Computed values

adsorbed Mg cluster of size n = 3 on Rh(111), lowest form found, unreacted with the surface by r2SCAN+rVV10 (remark: this method missed its lab check; the slab's magnetism may be an artefact) => energy per atom to break the cluster up completely into isolated adatoms on the surface -0.02 eV, detachment energy of one atom to an isolated adatom 0.00 eV, excess energy per atom relative to the bulk metal -1.00 eV, average energy per atom needed to remove all atoms of the cluster from the surface to vacuum as free atoms 2.81 eV
α-Al2O3(1-102) following HF adsorption on the bare surface to θ = 6.6 nm⁻², 1.22 nm² cell by r2SCAN+rVV10 => mean Bader charge before modification of surface O bonded to 1 H of the added atoms -1.70 e, post-modification mean Bader charge of surface O bound to 1 added H -1.54 e, average initial length of the O–Al back bonds left unbroken by the modification, for surface O atoms that bond to 1 added H 1.845 Å, mean interatomic distance along intact O–Al back bonds in the modified surface, for surface O binding 1 added H 1.972 Å
rutile tin dioxide, substitutional Rh impurity at the Sn site (RhSn), charge +1, spin 1, about D2h symmetry, nucleus: Sn with 6 O at 2.05 to 2.10 Å, 3.2 Å from the atom with the most spin, mean of 2 alike by DD-PBE0 on HSE06 geometries => Voronoi spin population of the atom -0.003 electrons
amorphous As2Se3, reaction As-Se + HF → As-F + H-Se of one molecule with one As-Se bond, at one 2.41 Å bond picked for a low transition state, with the attacked As bonded to 3 Se, and the leaving Se to 2 As at an angle of 89° to the bond, before the molecule comes by r2SCAN+rVV10 (remark: a learned potential made the glass) => partial charge of the attacked arsenic from Bader analysis 0.52 e, net atomic charge of the leaving Se from Bader analysis -0.36 e
RhSi (rhodium silicide) (Pnma, No. 62), substitutional Ni impurity at the Rh site (NiRh) by DFT (r2SCAN) (remark: not checked against measurements) => dissolution energy of Ni with elemental bulk Ni and Rh as reference states 0.81 eV
gas-phase dissociation Sb(OH)(OiPr)2 → Sb(OH)(OiPr) + OiPr by r2SCAN-D4//ωB97X-D3(BJ) (remark: not checked against measurements) => bond cleavage energy at 0 K 3.21 eV
the gas-phase ligand exchange Cu(dmap)2 + AlH(CH3)2 → CuH(dmap) + Al(dmap)(CH3)2, dmap: 1-dimethylamino-2-propoxide by transition-state theory with Eckart tunneling on PBE0-D3(BJ)//ωB97X-D3(BJ) (remark: not checked against measurements; in ωB97M-V at 300 °C it's limited by collisions, so only an upper bound; overstated, as the saddle lies below the reactants; the pair may be trapped as a complex) => base-10 logarithm of the limiting high-pressure rate constant k∞ in cm³ molecule⁻¹ s⁻¹ at 100 °C -9.5, base-10 logarithm of the limiting high-pressure rate constant k∞ in cm³ molecule⁻¹ s⁻¹ at 200 °C -9.4, base-10 logarithm of the limiting high-pressure rate constant k∞ in cm³ molecule⁻¹ s⁻¹ at 300 °C -9.4, base-10 logarithm of the limiting high-pressure rate constant k∞ in cm³ molecule⁻¹ s⁻¹ at 400 °C -9.4
gaseous MgCp(SMe), name: (cyclopentadienyl)(methanethiolato)magnesium by binary-encounter-Bethe (BEB) theory on Hartree-Fock orbitals with an ωB97M-V threshold (remark: this method missed its lab check) => peak value of the total electron ionisation cross-section Q_ion 20.2 Å²
monoclinic HfO2 (P21/c), Lu on Hf's site next to W on Hf's site, charge 0, spin 1/2, about C1 symmetry by PBEsol on HSE06 geometries => integrated spin density summed over all Hf sites 0.06 electrons, integrated spin density summed over all Lu sites 0.00 electrons, integrated spin density summed over all O sites 0.25 electrons, integrated spin density summed over all W sites 0.69 electrons
β-gallium oxide, complex of a substitutional Sn impurity at the Ga site and a substitutional Mg impurity at the Ga site (SnGa–MgGa), charge +1, spin 1/2, on the Ga site with 6 O at a mean 2.00 Å and the Ga site with 6 O at a mean 2.00 Å, about C1 symmetry, nucleus: Ga with 6 O at 1.93 to 2.09 Å, 2.09 Å from the atom with the most spin by hybrid DFT (HSE06) => CQ(⁶⁹Ga) 18.9 MHz, η_EFG 0.14, Voronoi spin population of the atom -0.006 electrons, PAW-sphere s spin population of the atom -0.003 electrons, net p-electron spin within the atom's projector augmented-wave sphere -0.005 electrons
a-SiO2 with 4.1 Si-CH3 groups/nm², etch step (*O)2Si(CH3)2 + H2O(g) → (*O)2Si(CH3)(OH) + CH4(g) (H2O replacing CH3), at the Si that starts bonded to O at 1.64, O at 1.65, C at 1.84 and C at 1.85 Å, whose 1.85 Å bond breaks, 1.45 nm² cell by transition-state theory on HSE06-D3(BJ)//r2SCAN+rVV10 with a ωB97M-V cluster correction (remark: r2SCAN+rVV10 missed its lab check on barriers; may include the release of crowding strain; one patch of a glass that a learned potential made; one site of one small amorphous model) => log base 10 of the per-second reaction rate constant of the adsorbed species at 25 °C -28.2, log base 10 of the per-second reaction rate constant of the adsorbed species at 250 °C -11.4, log base 10 of the per-second reaction rate constant of the adsorbed species at 600 °C -2.5
vacuum-separated ZrO2 (001) slab containing 6 cation layers and constructed from the monoclinic structure (space group P21/c), 2×1 cell, bare, doped with 2 La for Zr and 1 O vacancy per 54 Å² cell, dopants in the outermost cation layer by PBEsol on r2SCAN+rVV10 geometries (remark: the same calculation in r2SCAN+rVV10 missed its lab check; includes a lasting rearrangement of the host; the doped film is only metastable with the dopants in the middle) => energy change on moving La from the middle of the film to the given site (negative if favorable) -0.989 eV per La
monoclinic zirconia (P2_1/c, No. 14), substitutional Au impurity at the Zr site (AuZr), charge +2, spin 1/2, about C1 symmetry, nucleus: O with 4 Zr at 2.16 to 2.28 Å, 2.54 Å from the atom with the most spin by hybrid DFT (HSE06) => a_iso(¹⁷O) -6.62 MHz, anisotropic ¹⁷O hyperfine coupling constant b (A∥ = a + 2b) -5.13 MHz, nuclear quadrupole coupling constant of ¹⁷O -0.62 MHz, η_EFG 0.79, Voronoi spin population of the atom 0.027 electrons, PAW-sphere s spin population of the atom 0.001 electrons
Au_4 cluster on monolayer MoTe2, unreacted with the surface by DFT (PBEsol) (remark: the same calculation in r2SCAN+rVV10 missed its lab check; the flat form isn't level) => energy difference between heaped or upright and flat-lying structures (former minus latter) -0.25 eV
AlMe2(OiPr) adsorbed on bare In0.5Ga0.5As(110), coverage 0.51 per nm², intact by r2SCAN+rVV10 (remark: the alloy is an ordered stand-in) => substrate deformation energy E_def,sub 0.50 eV, molecular deformation energy on adsorption 1.06 eV, adsorbate-slab interaction energy, excluding deformation energies -3.42 eV, nonlocal dispersion contribution to the adsorption energy -0.50 eV
wurtzite aluminum nitride (P6_3mc, No. 186), complex of the Al vacancy and a substitutional Zn impurity at the Al site (VAl–ZnAl), charge -1, spin 3/2, about Cs symmetry, nucleus: N with 2 Al at 1.83 to 1.84 Å and 1 Zn at 1.97 Å, with the most spin by PBEsol on HSE06 geometries => isotropic part of the nitrogen-14 hyperfine tensor 7.80 MHz, dipolar hyperfine coupling T of ¹⁴N (A∥ = A_iso + 2T) 9.87 MHz, ¹⁴N NQCC 4.21 MHz, Voronoi spin population of the atom 0.703 electrons
amorphous phase of InGaZnO4 (3 K/ps quench), O atom (bonded to 1 In, 1 Ga and 1 Zn; 2.49 Å from the defect) at interstitial H (charge -1; as H on metal; nearest metals In at 1.8 Å, Zn at 2.5 Å, Ga at 2.9 Å, In at 3.1 Å and Ga at 3.1 Å) by HSE06 on r2SCAN geometries (remark: such values missed their lab check; a learned potential made the glass; usually not the lowest form at this charge; includes a lasting rearrangement of the glass) => NQCC C_Q for ¹⁷O 4.91 MHz
tantalum aluminum carbide (Ta2AlC) (P6_3/mmc, No. 194), interstitial Ir diffusion by DFT (r2SCAN) => m_Ir, lowest-energy state 0 μ_B, ground-state relaxation volume 14.5 Å³, nearest iridium-aluminum separation in the lowest-energy state 2.28 Å, nearest iridium-tantalum separation in the lowest-energy state 2.84 Å
cubic Sc2O3 (Ia-3), interstitial He, in the lowest form on its migration path by DFT (PBEsol) (remark: not checked against measurements) => relaxation volume ΔV_rel of the 0 charge state 2.6 Å³
α-TeO2 (P41212), Li on Te's site by DFT (r2SCAN) => Bader charge on Li for defect charge state q = -1 0.92 e, Bader charge on Li for defect charge state q = -3 0.91 e
BN (F-43m), Pt on B's site by hybrid DFT (HSE06) => nearest-neighbour Pt–N distance, charge state +2 1.86 Å, displacement of Pt from the lattice site in charge state +2 0.07 Å, nearest-neighbour Pt–N distance, charge state +1 1.85 Å, displacement of Pt from the lattice site in charge state +1 0.26 Å, nearest-neighbour Pt–N distance, charge state 0 1.90 Å, displacement of Pt from the lattice site in charge state 0 0.00 Å
excess Ni atom in non-crystalline Zr2Al2O7, charge +3, Fermi level at mid-gap, mean over cells' lowest sites by PBEsol on r2SCAN geometries (remark: not checked against measurements; a learned potential made the glass) => solution energy referenced to bulk Ni 2.80 eV, E_sol vs. isolated Ni atom -2.66 eV
Zn adatom on free-standing 1T-phase PtSe2 monolayer with a single Pt monovacancy, at the transition state for passing through by r2SCAN+rVV10 (remark: the spin state depends on the k-mesh; the highest hop lies on one face, not in the crossing) => Zn magnetic moment (Hirshfeld) 0.06 μ_B, net magnetic moment (spin) 0.0 μ_B
bare Mo(110), surface Mo atom (bonded to 10 Mo, and to 2 C and Mo of the adsorbate; 0.2 Å above the adsorbate-free surface's top heavy atom; one of 3 alike) beside intact adsorbed Mo(C6H6)2, coverage 0.89 per nm² by r2SCAN on r2SCAN+rVV10 geometries (remark: partly dissociated, with a bond stretched by over 18%) => ground-state QTAIM charge of Mo 0.23 e, net Bader charge of the core-ionized molybdenum atom, core-hole charge included -0.23 e
gas-phase reaction CuCp(NCMe) → CuCp + MeCN, NCMe: acetonitrile by a collision-limit estimate on ωB97M-V//PBE0-D3(BJ) (remark: not checked against measurements; unsure, as CCSD(T) disagrees) => upper-bound log10 k(p→∞) at 200 °C, with k in s⁻¹ 2.4, upper-bound log10 k(p→∞) at 300 °C, with k in s⁻¹ 5.0, upper-bound log10 k(p→∞) at 400 °C, with k in s⁻¹ 6.8
wurtzite GaN (P63mc), Fe on Ga's site next to interstitial F, net spin 3 μB at charge +1 and 4 μB at charge 0, in a metastable form at charge 0 by hybrid DFT (HSE06) (remark: the same atoms are lower as another defect; may be a broken-symmetry spin state; the pair isn't bound at some charges) => E(+1/0) - E_VBM 0.33 eV, E_CBM - E(+1/0) 2.89 eV
Al(C2H5)2(acac) adsorbed on Al/Cu-terminated θ-CuAl2(101), acac: acetylacetonate by rev-vdW-DF2 => nearest-neighbour O_ads–Al_surf distance 1.84 Å, nearest-neighbour C_ads–Cu_surf distance 2.07 Å, Al–C bond distance in the adsorbate 1.98 Å, maximum C–C bond distance in the adsorbate 1.54 Å, r_max(Al–O), adsorbate-internal bonds 1.93 Å, r_max(C–O), adsorbate-internal bonds 1.50 Å
W(CH3)6···NH2 pre-reaction complex for gas-phase abstraction leading to W(CH2)(CH3)5 + NH3, doublet by r2SCAN-D4//ωB97X-D3(BJ) (remark: not checked against measurements) => relative enthalpy at 298 K (vs. separated reactants) -79.9 kJ/mol
B1 magnesium oxide, vacancy-mediated Cd diffusion on the Mg sublattice, path: the lowest for long-range travel, charge -2 by DFT (PBEsol) (remark: not checked against measurements) => lowest principal component of the activation elastic dipole tensor, transition state minus the orientation average of the ground state (positive if the crystal expands) -1.1 eV, middle eigenvalue of ΔP = P_saddle − ⟨P_ground state⟩, with ⟨ ⟩ the average over orientations (positive for lattice expansion) 1.9 eV, largest principal value of the saddle-point elastic dipole tensor relative to the orientationally averaged ground-state dipole tensor (positive for lattice expansion) 14.9 eV
HfC (Fm-3m), Co on Hf's site, rich limits set by the pure elements or spontaneous vacancies, ignoring other compounds by optB86b-vdW on r2SCAN geometries (remark: not checked against measurements) => solution energy of Co under Hf-rich conditions, relative to bulk Co 4.78 eV, solution energy of Co under C-rich conditions, relative to bulk Co 3.36 eV
amorphous In-Ga oxide (In:Ga = 1:2), O atom (bonded to 1 In and 2 Ga; 3.28 Å from the defect) at an O vacancy holding one H (charge +1; as H on metal; the missing O was bonded to 3 In and 1 Ga; nearest metals Ga at 1.9 Å, In at 2.1 Å, In at 2.3 Å, In at 2.7 Å and In at 3.6 Å) by DFT (r2SCAN) (remark: such values missed their lab check; a learned potential made the glass) => NQCC C_Q for ¹⁷O 4.23 MHz, quadrupolar asymmetry 0.35
Ge(001)-2x1:H, reaction H(g) + H* → H2(g) (abstraction by a radical) at a surface Sn atom next to Ge, 2.56 nm² cell by r2SCAN+rVV10 (remark: this method missed its lab check on barriers; no saddle was found) => energy barrier measured from the start of the path 0.00 eV